{"formula": "TlGaSSe", "sg": "P-6m2", "case": "+1% uniaxial strain along [11-20]", "xc": "rVV10", "ΔE vs. the undeformed cell [meV atom⁻¹]": 0.474, "axial stress under uniaxial loading (tensile positive) [GPa]": 0.496}